Calculated properties

Mg5Au2In4 (Pbam) by r2SCAN meta-GGA → plasma frequency ωp 6.09 eV, r.m.s. Fermi speed 9.67 ×10⁵ m/s, product of resistivity and mean free path 13.6 ×10⁻¹⁶ Ω m², lowest Drude plasma frequency 5.37 eV, Drude plasma energy (maximum over directions) 7.31 eV, ρλ product along the best axis 10.3 ×10⁻¹⁶ Ω m²
TiTa4B6 (No. 65) by r2SCAN meta-GGA → plasma frequency ωp 4.27 eV, r.m.s. Fermi speed 6.28 ×10⁵ m/s, product of resistivity and mean free path 18.0 ×10⁻¹⁶ Ω m², lowest Drude plasma frequency 4.07 eV, Drude plasma energy (maximum over directions) 4.58 eV, ρλ product along the best axis 15.6 ×10⁻¹⁶ Ω m²
LuAuAl (No. 189) by r2SCAN meta-GGA → plasma frequency ωp 4.02 eV, r.m.s. Fermi speed 4.99 ×10⁵ m/s, product of resistivity and mean free path 16.5 ×10⁻¹⁶ Ω m², lowest Drude plasma frequency 3.43 eV, Drude plasma energy (maximum over directions) 4.99 eV, ρλ product along the best axis 10.8 ×10⁻¹⁶ Ω m²
Cu3Au3Ga (P63/m) by r2SCAN meta-GGA → plasma frequency ωp 6.36 eV, r.m.s. Fermi speed 9.36 ×10⁵ m/s, product of resistivity and mean free path 11.9 ×10⁻¹⁶ Ω m², lowest Drude plasma frequency 5.55 eV, Drude plasma energy (maximum over directions) 7.73 eV, ρλ product along the best axis 8.22 ×10⁻¹⁶ Ω m²
Ti2Mn2RhIrAl2 (No. 115) by r2SCAN meta-GGA → plasma frequency ωp 0.91 eV, r.m.s. Fermi speed 1.43 ×10⁵ m/s, product of resistivity and mean free path 102 ×10⁻¹⁶ Ω m², lowest Drude plasma frequency 0.80 eV, Drude plasma energy (maximum over directions) 1.09 eV, ρλ product along the best axis 75.3 ×10⁻¹⁶ Ω m²
Au5AlSn4 (P-1) by r2SCAN meta-GGA → plasma frequency ωp 6.76 eV, r.m.s. Fermi speed 10.2 ×10⁵ m/s, product of resistivity and mean free path 11.7 ×10⁻¹⁶ Ω m², lowest Drude plasma frequency 6.44 eV, Drude plasma energy (maximum over directions) 7.05 eV, ρλ product along the best axis 10.8 ×10⁻¹⁶ Ω m²
AgZn8Ga2 (No. 12) by r2SCAN meta-GGA → plasma frequency ωp 7.62 eV, r.m.s. Fermi speed 11.6 ×10⁵ m/s, product of resistivity and mean free path 10.7 ×10⁻¹⁶ Ω m², lowest Drude plasma frequency 5.65 eV, Drude plasma energy (maximum over directions) 8.72 eV, ρλ product along the best axis 8.50 ×10⁻¹⁶ Ω m²
ZrPd2Au6 (C2/m) by r2SCAN meta-GGA → plasma frequency ωp 4.25 eV, r.m.s. Fermi speed 6.16 ×10⁵ m/s, product of resistivity and mean free path 18.1 ×10⁻¹⁶ Ω m², lowest Drude plasma frequency 4.16 eV, Drude plasma energy (maximum over directions) 4.44 eV, ρλ product along the best axis 16.6 ×10⁻¹⁶ Ω m²
IrSn4 (No. 142) by r2SCAN meta-GGA → plasma frequency ωp 3.92 eV, r.m.s. Fermi speed 6.51 ×10⁵ m/s, product of resistivity and mean free path 22.8 ×10⁻¹⁶ Ω m², lowest Drude plasma frequency 3.54 eV, Drude plasma energy (maximum over directions) 4.09 eV, ρλ product along the best axis 20.9 ×10⁻¹⁶ Ω m²
Nb5Rh4Pt (No. 123) by r2SCAN meta-GGA → plasma frequency ωp 6.63 eV, r.m.s. Fermi speed 5.82 ×10⁵ m/s, product of resistivity and mean free path 6.85 ×10⁻¹⁶ Ω m², lowest Drude plasma frequency 6.00 eV, Drude plasma energy (maximum over directions) 6.92 eV, ρλ product along the best axis 6.20 ×10⁻¹⁶ Ω m²
Hf3Ni12Zn (No. 123) by r2SCAN meta-GGA → plasma frequency ωp 2.40 eV, r.m.s. Fermi speed 3.33 ×10⁵ m/s, product of resistivity and mean free path 34.3 ×10⁻¹⁶ Ω m², lowest Drude plasma frequency 1.12 eV, Drude plasma energy (maximum over directions) 2.83 eV, ρλ product along the best axis 24.7 ×10⁻¹⁶ Ω m²
Y3Os8B6 (Fmmm) by r2SCAN meta-GGA → plasma frequency ωp 2.97 eV, r.m.s. Fermi speed 2.68 ×10⁵ m/s, product of resistivity and mean free path 16.2 ×10⁻¹⁶ Ω m², lowest Drude plasma frequency 2.67 eV, Drude plasma energy (maximum over directions) 3.13 eV, ρλ product along the best axis 15.3 ×10⁻¹⁶ Ω m²
La2YCu6 (P6/mmm) by r2SCAN meta-GGA → plasma frequency ωp 4.88 eV, r.m.s. Fermi speed 5.50 ×10⁵ m/s, product of resistivity and mean free path 12.1 ×10⁻¹⁶ Ω m², lowest Drude plasma frequency 4.28 eV, Drude plasma energy (maximum over directions) 5.15 eV, ρλ product along the best axis 11.3 ×10⁻¹⁶ Ω m²
ordered La3AsSe0.5S1.5 (No. 12) by r2SCAN+rVV10 → plasma frequency ωp 3.78 eV, r.m.s. Fermi speed 5.89 ×10⁵ m/s, product of resistivity and mean free path 21.2 ×10⁻¹⁶ Ω m², lowest Drude plasma frequency 3.62 eV, Drude plasma energy (maximum over directions) 3.87 eV, ρλ product along the best axis 20.1 ×10⁻¹⁶ Ω m²
NpPuN3 (C2/m) by r2SCAN meta-GGA → plasma frequency ωp 0.88 eV, r.m.s. Fermi speed 1.12 ×10⁵ m/s, product of resistivity and mean free path 77.0 ×10⁻¹⁶ Ω m², lowest Drude plasma frequency 0.76 eV, Drude plasma energy (maximum over directions) 1.05 eV, ρλ product along the best axis 57.3 ×10⁻¹⁶ Ω m²
SrCaLa2In4 (R-3m) by r2SCAN meta-GGA → plasma frequency ωp 4.19 eV, r.m.s. Fermi speed 5.89 ×10⁵ m/s, product of resistivity and mean free path 17.4 ×10⁻¹⁶ Ω m², lowest Drude plasma frequency 4.15 eV, Drude plasma energy (maximum over directions) 4.20 eV, ρλ product along the best axis 17.4 ×10⁻¹⁶ Ω m²
inverse Heusler Fe2NiAl by r2SCAN meta-GGA → plasma frequency ωp 5.61 eV, r.m.s. Fermi speed 6.69 ×10⁵ m/s, product of resistivity and mean free path 12.2 ×10⁻¹⁶ Ω m², spin polarization of the current 97 %
Mg2Rh3Ga (No. 164) by r2SCAN meta-GGA → plasma frequency ωp 6.18 eV, r.m.s. Fermi speed 7.67 ×10⁵ m/s, product of resistivity and mean free path 10.1 ×10⁻¹⁶ Ω m², lowest Drude plasma frequency 5.67 eV, Drude plasma energy (maximum over directions) 6.43 eV, ρλ product along the best axis 9.41 ×10⁻¹⁶ Ω m²
BaLa2MgRu (No. 123) by r2SCAN meta-GGA → plasma frequency ωp 3.12 eV, r.m.s. Fermi speed 4.18 ×10⁵ m/s, product of resistivity and mean free path 22.2 ×10⁻¹⁶ Ω m², lowest Drude plasma frequency 2.76 eV, Drude plasma energy (maximum over directions) 3.74 eV, ρλ product along the best axis 15.7 ×10⁻¹⁶ Ω m²
V4ZnAsN2 (No. 187) by r2SCAN meta-GGA → plasma frequency ωp 2.29 eV, r.m.s. Fermi speed 2.08 ×10⁵ m/s, product of resistivity and mean free path 21.1 ×10⁻¹⁶ Ω m², lowest Drude plasma frequency 1.46 eV, Drude plasma energy (maximum over directions) 2.61 eV, ρλ product along the best axis 16.6 ×10⁻¹⁶ Ω m²
Ba2Pd5Bi3 (Ibam) by r2SCAN+rVV10 → plasma frequency ωp 2.18 eV, r.m.s. Fermi speed 2.59 ×10⁵ m/s, product of resistivity and mean free path 29.3 ×10⁻¹⁶ Ω m², lowest Drude plasma frequency 1.72 eV, Drude plasma energy (maximum over directions) 2.49 eV, ρλ product along the best axis 22.9 ×10⁻¹⁶ Ω m²
Sc2PtIn8 (No. 123) by r2SCAN meta-GGA → plasma frequency ωp 4.58 eV, r.m.s. Fermi speed 6.83 ×10⁵ m/s, product of resistivity and mean free path 17.2 ×10⁻¹⁶ Ω m², lowest Drude plasma frequency 3.14 eV, Drude plasma energy (maximum over directions) 5.15 eV, ρλ product along the best axis 14.1 ×10⁻¹⁶ Ω m²
NdAuSb2 (No. 129) by r2SCAN+rVV10 → plasma frequency ωp 4.79 eV, r.m.s. Fermi speed 8.53 ×10⁵ m/s, product of resistivity and mean free path 21.3 ×10⁻¹⁶ Ω m², lowest Drude plasma frequency 2.30 eV, Drude plasma energy (maximum over directions) 5.64 eV, ρλ product along the best axis 16.2 ×10⁻¹⁶ Ω m²
Y2MnCoSi2 (No. 115) by r2SCAN meta-GGA → plasma frequency ωp 2.24 eV, r.m.s. Fermi speed 2.58 ×10⁵ m/s, product of resistivity and mean free path 28.5 ×10⁻¹⁶ Ω m², lowest Drude plasma frequency 2.13 eV, Drude plasma energy (maximum over directions) 2.29 eV, ρλ product along the best axis 27.9 ×10⁻¹⁶ Ω m²
W2RuB2 (No. 71) by r2SCAN meta-GGA → plasma frequency ωp 4.54 eV, r.m.s. Fermi speed 4.93 ×10⁵ m/s, product of resistivity and mean free path 12.6 ×10⁻¹⁶ Ω m², lowest Drude plasma frequency 3.32 eV, Drude plasma energy (maximum over directions) 5.20 eV, ρλ product along the best axis 10.4 ×10⁻¹⁶ Ω m²
WBe12 (No. 139) by r2SCAN meta-GGA → plasma frequency ωp 4.04 eV, r.m.s. Fermi speed 7.55 ×10⁵ m/s, product of resistivity and mean free path 24.5 ×10⁻¹⁶ Ω m², lowest Drude plasma frequency 3.53 eV, Drude plasma energy (maximum over directions) 4.91 eV, ρλ product along the best axis 17.4 ×10⁻¹⁶ Ω m²
Sb2Br9 (P-3m1) by r2SCAN+rVV10 → plasma frequency ωp 1.57 eV, r.m.s. Fermi speed 4.23 ×10⁵ m/s, product of resistivity and mean free path 90.9 ×10⁻¹⁶ Ω m², lowest Drude plasma frequency 0.75 eV, Drude plasma energy (maximum over directions) 1.85 eV, ρλ product along the best axis 66.2 ×10⁻¹⁶ Ω m²
Fe6Al5 (No. 12) by r2SCAN meta-GGA → plasma frequency ωp 3.70 eV, r.m.s. Fermi speed 4.23 ×10⁵ m/s, product of resistivity and mean free path 18.9 ×10⁻¹⁶ Ω m², lowest Drude plasma frequency 3.49 eV, Drude plasma energy (maximum over directions) 3.86 eV, ρλ product along the best axis 15.6 ×10⁻¹⁶ Ω m²
YMg2Pt2 (No. 139) by r2SCAN meta-GGA → plasma frequency ωp 5.35 eV, r.m.s. Fermi speed 6.89 ×10⁵ m/s, product of resistivity and mean free path 12.7 ×10⁻¹⁶ Ω m², lowest Drude plasma frequency 5.01 eV, Drude plasma energy (maximum over directions) 5.97 eV, ρλ product along the best axis 11.5 ×10⁻¹⁶ Ω m²
NbNiZn (No. 189) by r2SCAN meta-GGA → plasma frequency ωp 3.79 eV, r.m.s. Fermi speed 4.06 ×10⁵ m/s, product of resistivity and mean free path 15.0 ×10⁻¹⁶ Ω m², lowest Drude plasma frequency 1.59 eV, Drude plasma energy (maximum over directions) 6.17 eV, ρλ product along the best axis 6.20 ×10⁻¹⁶ Ω m²
Sc5TaC4 (C2/m) by r2SCAN meta-GGA → plasma frequency ωp 1.83 eV, r.m.s. Fermi speed 2.39 ×10⁵ m/s, product of resistivity and mean free path 40.2 ×10⁻¹⁶ Ω m², lowest Drude plasma frequency 1.33 eV, Drude plasma energy (maximum over directions) 2.16 eV, ρλ product along the best axis 29.3 ×10⁻¹⁶ Ω m²
Ca3GaN (No. 221) by r2SCAN meta-GGA → plasma frequency ωp 3.64 eV, r.m.s. Fermi speed 4.37 ×10⁵ m/s, product of resistivity and mean free path 16.8 ×10⁻¹⁶ Ω m²